Calculated properties

Q: What does r2SCAN meta-GGA give for In at the Σ13 (320)[001] symmetric tilt grain boundary in fcc Cu (lowest-energy site, one solute atom per 0.69 nm²)?
A: The shortest In-Cu distance from the solute is 2.71 Å, the Bader charge of the In solute is 0.46 e and the Voronoi volume of the In solute is 14.7 Å³.

Task: estimate the r2SCAN meta-GGA result for In at the coincidence interface of Cu(111) with Si-terminated 3C-SiC(111) (most stable site, one solute atom per 0.72 nm², matched at 13:9 surface cells, rotated by 13.9°, SiC strained by -1.4% and -1.4%) (remark: an idealized interface, with no sites tried inside the SiC).
Answer: shortest In-Cu distance from the solute 2.59 Å, Bader charge of the In solute 0.42 e, Hirshfeld magnetic moment of the In solute 0.00 μB and Voronoi volume of the In solute 12.9 Å³

Task: estimate the r2SCAN meta-GGA result for In at the coincidence interface of Cu(111) with N-terminated TiN(111) (most stable site, one solute atom per 0.66 nm², matched at 4:3 surface cells, rotated by 30°, TiN strained by -2.4% and -2.4%) (remark: an idealized interface, with no sites tried inside the TiN).
Answer: shortest In-Cu distance from the solute 2.60 Å, Bader charge of the In solute 0.43 e and Voronoi volume of the In solute 12.6 Å³